K3Y2UTe6 in C2/m; r²SCAN+rVV10; sizes of spin moments (with spin-orbit coupling, U): 2.68 μB; net spin moment (with spin-orbit coupling): 2.89 μB per formula unit
C17H15BrO3 in P-1; r²SCAN+rVV10; field gradient Vzz (Br): 75.7 ×10²¹ V/m²; field gradient's asymmetry (Br): 0.14; quadrupole coupling size (Br): 565 MHz; highest NQR line (Br): 283 MHz
Ni2CuAl intermetallic in I4/mmm; DFT-r2SCAN; permittivity at 633 nm (ε1): -8.1; permittivity at 633 nm (ε2): 15
Rh5In3 intermetallic in Cmmm; DFT-r2SCAN; formation energy: -0.32 eV per atom